Simulation summary

ScIBr in P2₁/m by HSE06+D3(BJ) (remark: doubtful: it includes the strain energy of another functional's geometry) => enthalpy of formation -1.7 eV per atom
Al₂V₃C in P4₁32, C-site B, 1 in 4 by r2SCAN+D3(BJ)-ATM => density of states N(E) averaged over approximately EF ± 0.4 eV 0.480 states/eV per atom
AlInPAs in Pmm2, neutral As antisite on the In site (next to 2 As and 2 P), 32-atom cell, from the pure elements by r2SCAN => defect formation enthalpy ΔHf 2.2 eV
AlIn₂MgSr in I-4m2, neutral vacant Al site, 25-atom cell by PBEsol => density of states N(E) averaged over approximately EF ± 0.4 eV 0.405 states/eV per atom